{"formula": "interstitial Zn impurity in a-Si:H with hydrogen concentration of 10 at.%", "case": "defect charge 0, energetically preferred site of each cell, arithmetic mean over cells", "xc": "r2SCAN", "remark": "this method missed its lab check; a learned potential made the glass", "separation of the zinc atom from its closest neighbor [Å]": 2.26}
{"formula": "GaN", "sg": "P6_3mc", "case": "substitutional Zn on the Ga site at a perfect basal ⟨a⟩ screw dislocation, Burgers vector 1/3⟨11-20⟩, line along ⟨11-20⟩, core structure: shuffle set, in the middle of a six-membered ring, one defect per 12.7 Å of line", "xc": "r2SCAN", "shortest interatomic distance to Zn at the core in charge state -1 [Å]": 2.04, "net atomic charge of Zn at the dislocation core from Löwdin population analysis, charge state -1 [e]": 1.49, "distance of the lowest-energy site from the dislocation core centre, charge state -1 [Å]": 1.3, "percentage excess in Voronoi volume, in the pristine core, at its preferred site in charge state -1 [%]": 2.1}